r2SCAN+rVV10 gives orthorhombic Li-Rh-Bi compound LiRhBi (space group No. 62) a cell volume per atom of 19.4 A^3/atom.
r2SCAN predicts that Ba2Pd2As (space group Immm) has a cell volume per atom of 25.6 A^3/atom.